Computed values

We ran PBE on RuPtAg2Al8 (C2) (on the lattice of RuPtCu2Al8) and found that its density of states within about 0.4 eV of the Fermi energy is 0.426 states/eV per atom.

When α-cesium chloride is calculated with r²SCAN, the density is 3.942 g/cm3, the mean nearest-neighbour distance is 3.585 Å, the unit-cell edge length a is 4.139 Å and the average of the 8 shortest interatomic distances from the Cl site is 3.585 Å. Measurements on CsCl (Pm-3m) find a density of 3.97 g/cm³ (cubic) and a = 4.11 Å (CsCl type, 298 K).

We ran r²SCAN on RbAu3S2 (C2/m, No. 12) and found that its electron effective mass is 0.37 m₀.

When Na2SnMoO6 (R-3) is calculated with PBE, the cell volume per atom is 12.0 Å^3/atom.

When Ba7Fe2Al2Si9 (Fmm2, No. 42) is calculated with PBE, the cell volume per atom is 27.4 Å^3/atom.

When In3GaN4 (C2/m) is calculated with GLLB-SC, the calculated direct band gap is 1.506 eV.

When Al4Te2SeS (P3m1) is calculated with LDA, the calculated E_g is 0.74 eV.

When Sc3InN4 (P21/m, No. 11) (+0.75% [100] uniaxial strain) is calculated with PBE, the electron effective mass is 0.45 m₀.